Simulation summary

crystal & method & C-H bond length in the transition state (breaking bond) [angstrom] & ν‡ (magnitude of the imaginary frequency, fixed slab) [cm⁻¹] & q_Bader(ads) at the TS [e] & zero-point energy correction to the forward activation energy [eV] \\
\hline
the reaction CH2NH* → CHNH* + H* on Mo(110) & rev-vdW-DF2 & 1.50 & 872 & -1.04 & -0.12 \\